Calculated properties

| Compound | Symmetry | System | Theory | Remark | Result |
|---|---|---|---|---|---|
| gaseous WI3 | - | name: tungsten triiodide | ωB97M-V without VV10//ωB97X-D3(BJ) | - | molecular dipole moment 0.00 D |
| amorphous InGaZnO4 with a low mass density of 5.53 g cm⁻³ | - | O atom (neighbours Ga at 1.85 Å (which has 4 O), Zn at 1.96 Å (4 O), In at 2.18 Å (5 O), Ga at 2.34 Å (4 O); 2.41 Å from the defect) at an O vacancy holding one H (charge +1; as H on metal; the missing O was bonded to 1 In, 1 Ga and 2 Zn; nearest metals Ga at 1.9 Å, Zn at 2.0 Å, In at 2.3 Å, Zn at 2.6 Å and Ga at 3.5 Å) | LAK on r2SCAN geometries | such values missed their lab check; a learned potential made the glass | ¹⁷O QCC (C_Q) -3.21 MHz; quadrupolar asymmetry 0.36 |
| t-phase ZrO2 (P42/nmc) doped with 3.12% Ta (cation-site basis) and 1.56% N (anion-site basis) | - | σ = 0, single SQS configuration, Zr31TaO63N | PBEsol | the same calculation in r2SCAN+rVV10 missed its lab check | orientationally averaged static dielectric constant, clamped cell 54.7; smallest principal static relative permittivity, strain-clamped 20.1; intermediate principal component of the static permittivity tensor (clamped) 68.9; largest principal low-frequency dielectric constant, clamped (fixed strain) 75.1 |
| individual Se atom on a suspended, defect-free hexagonal bilayer SiO2 membrane | - | at its landing site | HSE06-D3(BJ) on r2SCAN+rVV10 geometries | - | total spin magnetic moment 2 μB; calculated E_gap(Γ) for a sheet supercell of 84 atoms 1.90 eV |
| cyclo[CH(SiCl3)CHCHCHCH](ads) on NiSi2(111), Si-terminated | - | - | rev-vdW-DF2 | this method missed its lab check on binding energies | ΔG of adsorption at 200 °C and a pressure of 10 Pa, harmonic adsorbate model 0.02 eV; ΔG of adsorption at 300 °C and a pressure of 10 Pa, harmonic adsorbate model 0.32 eV; ΔG of adsorption at 400 °C and a pressure of 10 Pa, harmonic adsorbate model 0.63 eV |
| Si | Fd-3m | (111) cleavage with Cu occupying interstitial sites on the fracture plane, 1 Cu per 4 primitive in-plane unit cells (planar density 1.95 × 10¹⁴ cm⁻²), electrically neutral cell, fracture plane between layers initially 2.36 Å apart | r2SCAN | - | traction at a rigid opening displacement of 0.25 Å 16.4 GPa; traction at a rigid opening displacement of 0.45 Å 19.9 GPa; traction at a rigid opening displacement of 0.52 Å 20.2 GPa; traction at a rigid opening displacement of 0.65 Å 19.7 GPa; traction at a rigid opening displacement of 0.9 Å 17.3 GPa; traction at a rigid opening displacement of 1.4 Å 12.0 GPa |
| wurtzite GaN with La on 33.3% of the cation sites | - | (0001) film at -2% biaxial strain, one quasi-random Ga32La16N48 cell | r2SCAN | the same calculation in r2SCAN+rVV10 missed its lab check | electronic dielectric constant in the basal plane 6.81; out-of-plane optical dielectric constant (parallel to c) 6.93 |
| an isolated pair of neutral S and Fe atoms | - | lowest electronic state found, head-on collision, by centre-of-mass energy | scalar-relativistic CCSD(T) | not checked against measurements | minimum interatomic separation R_min in a collision at 1 eV 1.565 Å; minimum interatomic separation R_min in a collision at 3 eV 1.503 Å; minimum interatomic separation R_min in a collision at 10 eV 1.347 Å; minimum interatomic separation R_min in a collision at 30 eV 1.138 Å; minimum interatomic separation R_min in a collision at 100 eV 0.886 Å; minimum interatomic separation R_min in a collision at 300 eV 0.687 Å |
| Rh on free-standing pristine 1L h-BN under +2% biaxial strain (tensile) | - | - | HSE06+rVV10 on r2SCAN+rVV10 geometries | not checked against measurements | through-plane migration barrier across the sheet from the landing site 6.17 eV |
| Al(C2H5)2Cl adsorbed on Al-terminated θ-CuAl2(001) | - | - | rev-vdW-DF2 | - | ZPE change on adsorption 0 eV; adsorbate net charge from Bader charge analysis -0.47 e; ΔΦ (after minus before adsorption) at one adsorbate per 1.46 nm² 0.05 eV; highest harmonic vibrational frequency of the adsorbate 2988 cm-1 |
| alpha-GaN | - | Ba replacing Ga (Ba_Ga), -1 charge state, 1 × 10²⁰ defects per cm³, excluding scattering by free carriers, isotropic average | HSE06 (partly with r2SCAN force constants) + T-matrix and Boltzmann transport | the same calculation in r2SCAN missed its lab check on dopants that give free carriers; the defect's scattering is probably a little low; from a small supercell, whose images affect the defect strongly | lattice thermal conductivity κL at 200 K 111 W/(m K); lattice thermal conductivity κL at 400 K 68.0 W/(m K); lattice thermal conductivity κL at 600 K 51.5 W/(m K) |
| amorphous Ta2O5 with 4.7 OH per nm² | - | MoO2Cl2 adsorbed on a full inhibitor layer of butanethiol (bound by BuSH + OH* → C4H9S* + H2O; 3.1 per nm²), less one molecule per cell,, 1.27 nm² cell, gas at 10 Pa | transition-state theory on HSE06-D3(BJ)//r2SCAN+rVV10 | not checked against measurements; one patch of a glass that a learned potential made; the slab has a lower form; with estimated vibrations | log10 of the fractional coverage of physisorbed or chemisorbed intact molecules in equilibrium with the gas at 400 °C, not counting reactions -5.0 |
| gas-phase dissociative ionization e⁻ + SnH3Ph → SnH3 + Ph⁺ + 2 e⁻ | - | - | CCSD(T)//ωB97X-D3(BJ) | not checked against measurements | minimum energy thermochemically required for the reaction at 0 K 11.60 eV |
| nitrogen-on-oxygen substitutional defect in In2O3 (amorphous) | - | O site, first coordination shell in the undefected structure: 3 In at 2.07, 2.08, 2.14 Å | r2SCAN | a learned potential made the glass; not checked against measurements, and a related check on crystals missed; the RPA puts such levels lower in energy; one site in one model | (+/−) thermodynamic transition level below the conduction band edge -0.02 eV |
| bulk diffusion of Cr in fcc Au | - | - | r2SCAN | this method missed its lab check | E(substitutional Cr) − E(most stable Cr state there) 0.00 eV; energy of the Cr–vacancy pair on the Au lattice sites above the Cr ground-state configuration there 0.42 eV |
| OSG (SiCOH) with one methyl group per three Si atoms (modeled as Si30C10O55H30) | - | one CO2 molecule, static geometry at the minimum-energy site of one simulation cell, centre 3.04 Å from the closest atom of the guest-free glass, closest contact O···H = 2.82 Å | r2SCAN+rVV10 | the glass is a bond-switching model | net Bader charge on the molecule -0.02 e; greatest distance between bonded atoms of the molecule 1.169 Å; maximum atomic displacement of the glass 0.13 Å; glass-network distortion energy ΔE_dist 0.01 eV |
| amorphous In-Ga-Zn oxide (In:Ga:Zn = 3:1:2) | - | Zn atom (neighbours O at 1.93, 1.93, 2.05 and 2.15 Å; nearest metal In at 3.10 Å), defect-free, quenched sample 3 | r2SCAN ΔSCF | not checked against measurements; a learned potential made the glass | XPS chemical shift ΔEb of the Zn 2p level relative to its mean in the defect-free film 0.16 eV |
| gas-phase reaction AlH3(NMe3) + NH3 → AlH2(NH2)(NMe3) + H2 | - | - | transition-state theory on r2SCAN-D4//PBE0-D3(BJ) | not checked against measurements; the barrier from the reactants' complex may be much higher | log10 of the reaction frequency per molecule (s⁻¹) in 100 Pa of co-reactant at 200 °C -3.4; log10 of the reaction frequency per molecule (s⁻¹) in 100 Pa of co-reactant at 300 °C -2.3; log10 of the reaction frequency per molecule (s⁻¹) in 100 Pa of co-reactant at 400 °C -1.5 |
| F-modified monoclinic HfO2(001) carrying 7.6 bridging F per nm², after each of 1.9 O per nm² was replaced by 2 F | - | surface unit cell of 1.05 nm² | r2SCAN+rVV10 | the starting surface has a lower form | initial-state mean Bader charge of the surface hafnium atoms that go on to bond 1 added F 2.76 e; Q_Bader (mean, after modification) of surface Hf bonded to 1 added F 2.81 e; average bond length d_avg of unbroken back bonds to F and O (pre-modification, surface Hf that bonds to 1 added F) 2.167 Å; modified-surface average length of uncleaved back bonds to fluorine and oxygen, for surface hafnium bound to 1 of the introduced fluorine atoms 2.112 Å |
| the second transition state in the aqueous oxidation of the Si-Ge bond of SiH2F-GeH3 (a cluster model of SiGe) by H2O2 | - | 3 further explicit waters, etchant at 1 mol/L, multistep oxidation; at this point: Ge-O forms, Si-Ge breaks, O-O breaks and 2 H transfers | B3LYP-D4/C-PCM | - | distance between the central Si and the leaving Ge 2.537 Å; imaginary-mode frequency νi (magnitude) 415 cm-1 |
| antipolar orthorhombic (Pbca) HfO2 with N on 6.25% of the anion sites and compensating vacancies on 3.12% of the O sites | - | stress-free, Hf32O58N4 cell | r2SCAN | not checked against measurements | energy referenced to the polar Pca21 structure -1.0 meV per formula unit |
| antipolar orthorhombic (Pbca) ZrO2 with Ca on 3.12% of the cation sites and compensating vacancies on 1.56% of the O sites | - | clamped to the polar phase's (111) plane at 0% biaxial strain, in its own lowest orientation, one quasi-random Zr31CaO63 cell | r2SCAN+rVV10 | - | average Bader charge of Ca 1.58 e; average Bader charge of Zr 2.69 e; average Bader charge of O -1.35 e |
| the gas-phase dissociative electron attachment e⁻ + AlMe3(PH3) → AlMe3⁻ + PH3 | - | - | PBE0-D3(BJ)//ωB97X-D3(BJ) | not checked against measurements | minimum energy thermochemically required for the reaction at 0 K 0.47 eV |
| gas-phase reaction Si(CH3)3(N(CH3)2) + SiF(OH)(OSiH3)2 → Si(CH3)3(OSiF(OSiH3)2) + HN(CH3)2 | - | second reactant: a molecular model of a silanol beside a fluoride; surface modeled: silica | ωB97M-V//ωB97X-D3(BJ) | - | Eckart transmission coefficient for the highest-energy transition state at 100 °C 1; Eckart transmission coefficient for the highest-energy transition state at 200 °C 1; Eckart transmission coefficient for the highest-energy transition state at 300 °C 1; Eckart transmission coefficient for the highest-energy transition state at 400 °C 1 |